First-principles data

Q: What does PBEsol give for F substituting for O in Cs4RbCuO2Se [P4/mmm] (1 in 8) (remark: doubtful: the moment doesn't fit the electron count, so bands are partly filled on this k-mesh)?
A: The net spin moment of the cell is 0.558 μB and the largest spin moment on one atom is 0.006 μB.

Q: What does r2SCAN give for ordered Mg0.875Hg0.125S0.25Te0.75 [No. 6]?
A: The volume is 30.9 Å³/atom.

Q: What does r²SCAN+SOC give for a neutral Ti vacancy (14-fold site) in Ti3Ru4Al [Pmmm] (32-atom cell)?
A: The density of states within about 0.4 eV of the Fermi level is 0.540 states/eV per atom.

Task: estimate the mBEEF result for ruthenium substituting for iron in Fe1 La2 Li1 O6 [No. 148] (site fraction 1/4) (remark: not the ground state; doubtful: it includes the strain energy of another functional's geometry).
Answer: substitution energy 0.54 eV

Q: What does r²SCAN+rVV10 give for Ag substituting for Au in AuZnGe [F-43m] (1 in 8) (remark: doubtful: it includes the strain energy of another functional's geometry)?
A: The substitution energy is 0.83 eV.

Q: What does PBEsol+DMFT give for an ordered W0.5Mo0.5AlN2(11-20) slab [No. 156] (4.5 Å thick layer)?
A: The largest lasting moment of a d shell in the paramagnet is 0.108 μB and the largest instantaneous moment of a d shell is 1.719 μB.

Q: What does r²SCAN+SOC give for a neutral potassium vacancy in As2 Au1 Cu1 K4 [No. 12] (32-atom supercell, referenced to the pure elements) (remark: doubtful: it includes the strain energy of another functional's geometry)?
A: The formation energy is 1.40 eV.

Q: What does r²SCAN+D3(BJ)-ATM give for As substituting for O (3-fold site) in orthorhombic LaInO3 [Pnma] (1 in 24)?
A: The net spin moment of the cell is 1 μB and the largest spin moment on one atom is 0.414 μB.

Task: estimate the PBEsol result for a Zr2PbC MAX phase(11-20) slab (8.4 Å thick layer).
Answer: density of states within about 0.2 eV of the Fermi level 0.520 states/eV per atom

Q: What does rVV10 give for a two-dimensional structure of Hf1 Sc1 Te4 [No. 10] (1-layer)?
A: The density of states within about 0.2 eV of the Fermi level is 0.371 states/eV per atom.

Task: estimate the HSE06 result for neutral lithium at an interstitial site in Mg1 Pb6 S7 [No. 2] (supercell of 28 atoms).
Answer: computed widest gap near the Fermi level 1.209 eV and computed gap between filled and empty levels 0.000 eV

Task: estimate the HSE06 result for a neutral barium vacancy in ordered Ba0.5Ca0.5ZnGa [No. 164] (supercell of 24 atoms).
Answer: density of states within about 0.4 eV of the Fermi level 0.391 states/eV per atom